Computed values

r2SCAN+D3(BJ) predicts that monoclinic Sb4Sc3BiSe6Te6 (Pm) has an average distance from Sc to its 6 nearest neighbors of 2.818 angstrom and an average distance from Bi to its 6 nearest neighbors of 2.935 angstrom.
PBEsol gives YScAl4N6 (Pm) an average distance from Sc to its 6 nearest neighbors of 2.157 angstrom and an average distance from Al to its 6 nearest neighbors of 2.126 angstrom.
r2SCAN predicts that monoclinic InSc3O6 (Cm) has an average distance from Sc to its 6 nearest neighbors of 2.156 angstrom.
r2SCAN+D3(BJ) gives monoclinic La3ScI4Br4 (Cm) an average distance from Sc to its 6 nearest neighbors of 2.878 angstrom and an average distance from La to its 6 nearest neighbors of 3.137 angstrom.